Simulation summary

* clean InSb(110) surface, reaction H2S(g) → SH* + H* (dissociative adsorption; SH goes to the In atom and H to the Sb atom) at two bonded surface atoms (bare In and bare Sb), 1.80 nm² surface cell: r2SCAN+rVV10 ZPE correction to the activation barrier, relative to the adsorbed state -0.12 eV, ΔZPE of the transition state relative to the separated reactants -0.06 eV, zero-point correction to E$_{ads}$ before reaction 0.06 eV, difference in zero-point energy between the product and the separated reactants (product minus reactants) 0.00 eV
* Hf(NMe2)4 adsorbed on GaAs(100)-(2×2), ending in As dimers with one H each, not dissociated, surface concentration 0.78E14 cm-2: r2SCAN+rVV10 Bader charge on the adsorbate (net, positive for electron loss) -0.04 e, adsorption-induced vacuum level shift -0.01 eV
* aqueous conversion of [Cr(C2H7NO)(C2H8NO)(OH)(H2O)2]³⁺ (octahedral, quartet, ligand bound by 2 alcohol OH and 1 amine N, protonated at amine N and coordinated alcohol O ×2) to [Cr(C2H7NO)(C2H8NO)(OH)(H2O)3]³⁺ (octahedral, quartet, ligand bound by 1 alcohol OH and 1 amine N, protonated at alcohol O, amine N and coordinated alcohol O), balanced by liquid water; ligand, in any protonation state: ethanolamine: PBE0-D3(BJ)/SMD//B3LYP-D4 with no outer waters (remark: not checked against measurements) standard ΔG at 25 °C 8.9 kJ/mol
* the reactant complex of the gas-phase protolysis MoO2(acac)2 + HCOOH → MoO2(HCOO)(acac) + Hacac, singlet; Hacac: acetylacetone (enol), acac: acetylacetonate: PW6B95-D3(BJ)//ωB97X-D3(BJ) (remark: not checked against measurements) ΔH(298 K) relative to separated reactants -44.6 kJ/mol
* polar orthorhombic (Pca21) HfO2 with Sc on 12.5% of the cation sites and Mo on 6.25% of the cation sites, stress-free, one quasi-random Hf26Sc4Mo2O64 cell, uniform polarization reversal with oxygen crossing the cation planes, through Pbcm: HSE06 on r2SCAN+rVV10 geometries calculated band gap E$_g$ (at the transition state) 2.49 eV
* Si$_2$H$_6$* dissociation to 2 SiH$_3$* on Mo(321) pre-covered with 6.3 Br atoms/nm², surface cell area 1.11 nm²: harmonic transition-state theory on RPBE//rev-vdW-DF2 (remark: the layer rearranges into a higher form than its reference, and a lower one may exist; the barrier may be far too high, as the path may not begin at the reactant's lowest pose; only an estimate, as no saddle converged) log10 of the reverse reaction rate per site in s⁻¹ at unit coverages and 300 °C -8.4
* the reaction WCl6* + Si* → WCl5* + SiCl* on Si-terminated tetragonal WSi2(112) precovered with 14.5 Si per nm², 1.24 nm² cell: harmonic transition-state theory on optB88-vdW//rev-vdW-DF2 (remark: the same calculation in rev-vdW-DF2 missed its lab check on clean surfaces' barriers; the surface itself rearranges; the layer rearranges into a lower form than its reference; the search may have missed a lower arrangement of the layer) log10 of the reverse reaction rate per site in s⁻¹ at unit coverages and 300 °C -8.4
* Al(CH$_3$CH(CH$_2$)CH$_3$)2(ads) → Al(CH$_3$CH(CH$_2$)CH$_3$)(ads) + CH$_3$CH(CH$_2$)CH$_3$(ads) on Ni$_2$Al$_3$(10-11), Al termination: harmonic transition-state theory on optB88-vdW//rev-vdW-DF2 (remark: the same calculation in rev-vdW-DF2 missed its lab check on barriers; the saddle has no imaginary mode on a rigid slab) decadic logarithm of the forward rate coefficient in s⁻¹ at 200 °C 11.1, decadic logarithm of the forward rate coefficient in s⁻¹ at 300 °C 11.3, decadic logarithm of the forward rate coefficient in s⁻¹ at 400 °C 11.5, log10 of the reverse reaction rate per site in s⁻¹ at unit coverages and 300 °C 5.2
* zinc-blende indium monophosphide, complex formed by an indium-site vacancy and a phosphorus-on-indium antisite defect ($\mathrm{V_{In}}$–$\mathrm{P_{In}}$), charge -1, atom: P with 4 P at 2.18 to 2.26 Å, part of the defect: DFT (r2SCAN) P Bader charge q (ground state) 0.04 e, defect-induced change in the Bader charge on phosphorus 0.86 e
* polar orthorhombic (Pca21) HfO2 with Er on 6.25% of the cation sites and compensating vacancies on 1.56% of the O sites, (111) film at +2% biaxial strain, one quasi-random Hf30Er2O63 cell, uniform polarization reversal through the tetragonal structure: DFT (LDA) (remark: the same calculation in r2SCAN+rVV10 missed its lab check; the tetragonal structure is distorted; real films switch at far lower fields) ideal coercive field from the steepest point of the switching energy profile, forward 11.6 MV/cm, E$_c$,int from the path's maximum slope, backward direction 10.2 MV/cm
* (100) surface of Si$_{0.5}$Ge$_{0.5}$ in the 2×1 reconstruction with one Cl at each end of every dimer, etch step (*Ge)2(*GeCl)SiCl + H(g) → (*Ge)2SiHCl + *GeCl• (H• breaking the Si-Ge dimer bond, from the Si side), before the step the site Si has bonds of 2.04 (to Cl) and 2.38, 2.39 and 2.46 Å (to Ge), of which the 2.46 Å one breaks, 1.22 nm² slab cell: r2SCAN+rVV10 (remark: this method missed its lab check on barriers; for an etchant aimed at that atom, though a free one may go elsewhere; no saddle was found; one random arrangement of the alloy; semilocal DFT tends to lower or remove radicals' barriers) forward barrier from the starting geometry of the path 0.00 eV
* α-gallium mononitride, aluminum interstitial defect ($\mathrm{Al_{i}}$), defect charge of +1: PBEsol (partly with r2SCAN force constants) + T-matrix (remark: not checked against measurements; the defect's scattering is probably a little low; a charged defect's resonance can depend on the cell's size; rough, as an atom is too loosely held to be harmonic) lowest resonance frequency in phonon scattering from the phase shifts, including broad resonances 1.7 THz
* HfAl$_2$O$_5$ with an amorphous structure, reaction Al-O + H2 → Al-H + H-O of one molecule with one Al-O bond, on average for 3 bonds taken as representative: r2SCAN on r2SCAN+rVV10 geometries (remark: the same calculation in r2SCAN+rVV10 missed its lab check on reaction energies; a learned potential made the glass; the search is unsure in glasses with a metal; many such bonds gave no path; at some sites the attacked bond doesn't fully break) net reaction energy E$_{rxn}$ (reference: molecule in vacuum and empty glass matrix, negative values favorable) 1.95 eV
* glassy Ga$_2$O$_3$, O atom (neighbours Ga at 1.91 Å (which has 5 O), Ga at 1.93 Å (5 O), Ga at 1.94 Å (5 O)), sample 5, generated by quenching, no defect introduced, smeared by 1 eV, energy axis anchored to the peak position measured for ZnO: r2SCAN with half a core hole (remark: not checked against measurements; a learned potential made the glass) O K-edge absorption cross section at the 1st of 5 peaks 1.09 Mb, cross section at the 2nd of 5 maxima in the O K-edge NEXAFS 1.08 Mb, photoabsorption cross-section σ at the 3rd of 5 O K-edge peaks 0.77 Mb, peak absorption cross section σ$_{peak}$ at the oxygen K edge (4th peak out of 5) 0.67 Mb, peak absorption cross section σ$_{peak}$ at the oxygen K edge (5th peak out of 5) 0.59 Mb
* otherwise hydrogen-terminated Si(110) surface, reaction Si(SiH3)4(g) → Si(SiH3)3* + SiH3* (dissociative adsorption) at two bonded surface atoms (bare Si and bare Si), 1.25 nm² supercell: r2SCAN+rVV10 Si-Si distance at the transition state (a bond that the reaction forms, shorter of two) 2.40 Å, Si-Si distance at the transition state (a bond that the reaction forms, longer of two) 2.64 Å, Si-Si distance at the transition state (a bond that the reaction breaks) 2.53 Å
* the transition state for diffusion of H into the Rh(100) surface, the most weakly bound atom of an adsorbed layer of 15.5 H atoms/nm² (9 per cell), with the others left on the surface, between its most stable site up to 2.15 Å deep and that 2.15 to 4.3 Å deep: rev-vdW-DF2 H vib. freq. (fixed host, lower of 2 modes ⊥ to path) 1543 cm⁻¹, H local vibrational mode (LVM) frequency, higher of two normal to the migration path, host frozen 1605 cm⁻¹
* the reaction NbH3Cp2(g) + 4 SiH3Cl(g) → NbSi2(s) + 2 CpH(g) + 2 SiH2Cl2(g) + 9/2 H2(g): ωB97M-V with measured sublimation enthalpies and rev-vdW-DF2's formation energy of the solid (remark: this method missed its lab check) heat of reaction at 298 K (ΔH) -1.33 eV
* non-crystalline SiO$_2$ with OH, in reconstructed form, one impact of a neutral 25 eV Ar atom, 0 K slab, normal-incidence trajectory whose line lies 1.06 Å from O 2.2 Å under the top and 1.50 Å from Si 2.4 Å under the top, taken at the projectile's force maximum: RPBE on r2SCAN geometries (remark: not checked against measurements; one trajectory, not a mean; a learned potential made the glass) potential energy change ΔE$_{pot}$ from the resting slab and far-off projectile 8.17 eV
* orthorhombic diantimony triselenide (space group Pnma, No. 62), antimony-site potassium ($\mathrm{K_{Sb}}$), 4c site, 6 selenium neighbours, average distance 2.95 Å, chemical potentials fixed at the pure-element values: hybrid DFT (HSE06) (remark: not checked against measurements) formation energy with the Fermi level at midgap -1.29 eV, energetically most favorable charge state, Fermi level halfway between VBM and CBM -2 e, formation energy at the VBM for charge state 0 -0.76 eV, formation energy at the VBM for charge state -2 0.15 eV
* 4H-carborundum, complex formed by silicon-site scandium and carbon-site oxygen ($\mathrm{Sc_{Si}}$–$\mathrm{O_{C}}$), hk configuration, C(h) and Si(k) sites, total magnetic moment 0 μ_B for q = +1 and 1 μ_B for q = 0: hybrid DFT (HSE06) (remark: such values missed their lab check) reorganization energy in charge state +1, from the optimized geometry of charge state 0 1.10 eV, Huang–Rhys factor in charge state +1, starting from the geometry of charge state 0 24, effective mode energy in charge state +1, one-dimensional +1/0 configuration coordinate 44 meV, effective mode energy in charge state 0, one-dimensional +1/0 configuration coordinate 38 meV, full width at half maximum of the emission band at 0 K for hole capture at charge 0 0.43 eV
* gaseous SbFBr, name: bromofluoroantimony: binary-encounter-Bethe (BEB) theory on G0W0 levels//ωB97X-D3(BJ) (remark: this method missed its lab check) total electron ionization (EI) cross-section maximum 9.61 Å²
* an N dangling bond (backed by three Ga) near the interface of Al2O3 on GaN(0001), 1.0 Å into the GaN from interface 2, the N face, (000-1), of GaN against Al2O3, total charge 0, reaction: N-H → bare N + H on a nearby anion: HISS + transition-state theory with a kT/h prefactor (remark: one path at one site in one model; not checked against measurements) log10 k$_f$ (k$_f$ in s⁻¹, ZPE-corrected) at 125 °C -6.0, log10 k$_f$ (k$_f$ in s⁻¹, ZPE-corrected) at 400 °C 1.9
* La-substituted Pbca HfO$_2$ (antipolar orthorhombic), La/(all cations) = 6.25%, compensating O vacancy site fraction = 1.56%, in-plane lattice fixed to the polar phase's (001) plane at +3% biaxial strain, most stable orientation of this phase, one Hf$_{30}$La$_2$O$_{63}$ special quasirandom structure: HSE06 on r2SCAN+rVV10 geometries (remark: not checked against measurements) HOMO offset relative to the polar Pca2_1 film, with levels aligned at the anions 0.06 eV, conduction-band-minimum shift from the polar Pca21 film's value, anion-aligned 0.70 eV
* clean Cu$_2$O(111), Al atom (in CH3AlCl; bonded to C and Cl, and to 2 O of the surface) of reacted AlMe2Cl (split into CH3AlCl (on Cu and O) and CH3O (with O from the slab, with no bond to the surface)), coverage = 0.81/nm2: PBEsol ΔSCF on r2SCAN+rVV10 geometries (remark: not checked against measurements; another termination may be more stable; the surface is metastable, as it has a lower form; other products may be lower) Al 2p3/2 CLS (reference: Al bonded to 2 C and Cl in AlMe2Cl gas) -1.13 eV
* BaTiO$_3$ in the perovskite structure with 1 Na and 1 Ta substituting for Ba and Ti, respectively, per 8 f.u., single SQS realization, lattice and atoms fully relaxed at zero pressure, Cm, axes a$_{pc}$ ≤ b$_{pc}$ ≤ c$_{pc}$: r2SCAN+rVV10 (remark: not checked against measurements; the cell is polar, so this may be a frozen ferroelectric's response; includes local shifts around the defects) ionic contribution to the polarization based on formal charges 21.2 μC cm⁻²
* intermediate of the gas-phase reaction Hf(CH3O)3Cp + SiH(OSiH3)3 → HfH(CH3O)2Cp + Si(OCH3)(OSiH3)3, singlet, with both the old and the new bonds; second reactant: a molecular model of a hydride; surface modeled: silica: PBE0-D3(BJ)//ωB97X-D3(BJ) (remark: not checked against measurements) ΔH(298 K) relative to separated reactants -19.2 kJ/mol
* AlN(0001) with 0.75 F per top-layer Al atom, Ga atom (in C2H6Ga; bonded to 2 C, and to 2 F of the surface) of reacted GaMe3 (split into C2H6Ga (on Al and F) and CH3 (on Al)), coverage = 1.00/nm2: PBEsol ΔSCF on r2SCAN+rVV10 geometries (remark: not checked against measurements; the slab has an unscreened polarization field; other products may be lower) Ga 2p3/2 binding energy shift relative to Ga bonded to 3 C in gas-phase trimethylgallium 1.19 eV
* O incorporated interstitially just under the mixed Si–Ti termination of TiSi(210), axes b < c < a, 1.0 O atoms/nm², most stable site 2.15 to 4.3 Å deep: rev-vdW-DF2 O height above the topmost atoms of the clean surface -4.05 Å, nearest O–Ti separation 1.97 Å, nearest O–Si separation 2.36 Å, QTAIM charge of O -1.30 e
* shorted Hf$_{0.5}$Zr$_{0.5}$O$_2$ FeCAP (Pca21 phase, (001) orientation) with RuAl(110) on both sides, 8 cation planes thick, ordered alloy, CsCl-type RuAl strained to fit the film, abrupt single-domain model, polarization counted from cubic fluorite, with 1/2 O removed and 1/2 F added for each outermost cation at its top interface, polarized toward the top interface: LDA on r2SCAN+rVV10 geometries (remark: the same calculation in HSE06 missed its lab check) electron barrier Φ$_e$ at the interface with negative bound polarization charge 1.37 eV, conduction-band offset from the electrode Fermi level (P toward the interface) 1.90 eV, Φ$_p$ (P pointing away from the interface) 2.63 eV, p-type Schottky barrier with polarisation pointing towards the interface 2.10 eV
* amorphous In2O3, In atom (bonded to 4 O; to 5 O without the defect; 2.19 Å from the defect) at an O vacancy with one H 3.8 Å away (charge -1; as H on metal; the missing O was bonded to 3 In; the metals nearest to the vacant site are In at 1.8 Å, In at 1.9 Å, In at 2.2 Å, In at 3.5 Å and In at 3.5 Å): DFT (r2SCAN) (remark: such values missed their lab check, which had only other elements; a learned potential made the glass; it may ionize in a larger cell; metals trap two of the electrons, and in HSE06 such forms are almost never as stable as charge +1) QCC C_Q for In-115 -369 MHz, EFG tensor asymmetry 0.68
* orthorhombic (Pca2_1) Hf$_{0.5}$Zr$_{0.5}$O$_2$(001) ferroelectric capacitor with O-terminated IrO$_2$(100) electrodes at zero bias, 8 cation planes thick, ordered alloy, rutile IrO2 strained to fit the film, abrupt single-domain model, polarization counted from cubic fluorite, with 1 O removed for each outermost cation at its top interface, polarized toward the top interface, at the interface that the polarization points toward: r2SCAN+rVV10 (remark: not checked against measurements; some inner layers became tetragonal or distorted; an electrode reconstructed; the film reconstructed here) Zr(film)–Ir(electrode) contacts per unit interface area 8.8 per nm², length of the shortest contact between zirconium in the film and iridium in the electrode 2.55 Å, mean separation of film Zr and electrode Ir atoms in contact across the interface 2.92 Å, Hf(film)–Ir(electrode) contacts per unit interface area 8.8 per nm², length of the shortest contact between hafnium in the film and iridium in the electrode 2.76 Å, mean separation of film Hf and electrode Ir atoms in contact across the interface 3.02 Å
* SiH$_3$SiH$_2$SiH$_2$ on Ru/Si-terminated CsCl-type RuSi(110) precovered with 14.4 Si atoms per square nanometre, surface cell area 0.97 nm²: r2SCAN+rVV10//rev-vdW-DF2 (remark: the same calculation in rev-vdW-DF2 missed its lab check on clean surfaces; the surface itself rearranges; an adsorbate has partly split) change in adsorption energy relative to the clean surface (positive = weaker binding) 3.08 eV